r2SCAN predicts that CaSiTeO6 (P6322) has a B_0 of 130 GPa.
the study of a defect (r2SCAN, along one configuration coordinate) gives a P dopant on a S site in trigonal GaZnCuSrSe2S2 (P31) a room-temperature spectral width of the acceptor emission of 0.26 eV and a defect electron-phonon coupling strength (Huang-Rhys S) of 8.2.
r2SCAN gives tetragonal NiMn (I41/amd) a charge-current spin polarization P_j (majority spin positive) of 0.00 %, an ω_p,min over all directions of 2.85 eV, a largest plasma energy ħω_p along any direction of 4.36 eV, a ρλ product of 16.2 10⁻¹⁶ Ω m², a ρλ along the best axis of 11.2 10⁻¹⁶ Ω m² and a ρλ along the worst axis of 20.8 10⁻¹⁶ Ω m².
r2SCAN gives tetragonal V4SiSb2 (I4/mcm) a shear modulus of 78 GPa and an elastic modulus (E) of 181 GPa.
HSE06 predicts that Sb2O4(SO4) (P-1) has an average volume per atom of 13 Å³ per atom.
r2SCAN gives hexagonal Ta2FeN3 (P63/mmc) a heat of formation of -0.9 eV atom⁻¹.
r2SCAN predicts that cubic ScLiTe2 (Fd-3m) has a B_0 of 39 GPa.
r2SCAN gives the (120) surface of Gd7TiV7SiO32 (Fmm2) a γ_surf of 0.9 J m-2.
r2SCAN predicts that Ni4Ga3Te (R3m) has a theoretical density of 8.26 g/cm³, a cohesive energy per atom of 3.89 eV atom⁻¹ and an electronic density of states at the Fermi level N(E_F) of 0.547 per eV per atom.
r2SCAN+rVV10 gives a (0001)-oriented surface of trigonal YHoLi2Te4 (P3m1) (remark: may be polar) a γ_surf of 0.4 J m-2.
r2SCAN gives monoclinic Sn6Cu3Ir8Zr7Sc3Li4Sb4 (Cm) a heat of formation of -0.8 eV atom⁻¹.
the study of doping limits (r2SCAN, against HSE06's band edges) predicts that trigonal Mg8Cu3SbO12 (P-31m) has a p-type doping limit relative to the valence band maximum of -0.43 eV and an n-type pinning energy below the CBM of 0.39 eV.
the study of adsorption in HSE06+D4 (starting from r2SCAN's structures) predicts that a (001)-oriented surface of orthorhombic PdF2 (Pbca) (slab: large) has an energy of adsorption of CO from the D4-corrected HSE06 hybrid functional of -0.25 eV.
r2SCAN predicts that a (001)-oriented surface of scheelite-type ThGeO4 has an IP of 7.0 eV.
r2SCAN gives orthorhombic Co8V5Ti3Li3Si8 (Pmm2) a total magnetic moment per atom of 0.0 Bohr magnetons per atom.
r2SCAN gives Sn4B2O11 (Pnc2) a heat of formation of -2.0 eV atom⁻¹.
r2SCAN predicts that 2H-AlAuO2 (P63/mmc) has a calculated minimum vertical gap between the valence and conduction bands of 2.15 eV.
r2SCAN predicts that tetragonal NpTl2O4 (I4/mmm) has an average volume per atom of 19 Å³ per atom.
r2SCAN gives hexagonal In2S (P63/mmc) an average volume per atom of 26 Å³ per atom.
r2SCAN gives tetragonal Pt2NiCo (I4/mmm) a heat of formation of -0.1 eV atom⁻¹.
r2SCAN gives tetragonal Nb4NaO5Cl (P4/mmm) a total magnetic moment per atom of 0.0 Bohr magnetons per atom.
r2SCAN gives tetragonal B2AsP (I-42d) a hydrogenic acceptor ionization energy E_A of 65.1 meV, an effective Bohr radius of a hydrogenic acceptor of 12.0 Å, a hydrogenic donor binding energy of 57.5 meV, an orbit radius of a donor electron in the hydrogenic model of 13.2 Å and an ε_static (point-charge screening) of 9.2.
r2SCAN gives PrRhS3 (Cmcm) a minimum site-exchange energy of two unlike atoms of 3.08 eV.
r2SCAN predicts that a neutral Se vacancy in rhombohedral Cd2Sr3P2Se2 (R-3m) (Se-rich) has a formation energy of 5.1 eV.